First-principles data

We ran DFT (r2SCAN) on tetragonal Mg₂Lu (P4/nmm) and found that its V/N is 24.8 Å³ per atom.
We ran r2SCAN+rVV10 on Pt2Al (Fm-3m) and found that its V/N is 15.9 Å³ per atom.
When orthorhombic TiHg₂O₄ (Fddd) is calculated with r2SCAN+rVV10, the V/N is 15.1 Å³ per atom.
We ran VASP (PBEsol, Makov-Payne) on Y₂O₃ with a vacant four-coordinated site next to zirconium and scandium under Δμ(O) = −2 eV conditions and found that its thermal ionization energy of the first trapped electron is 2.10 eV, its structural relaxation energy associated with the first electron is 0.890 eV, its defect correlation energy U is 0.706 eV and its binding energy E_bind is -0.120 eV.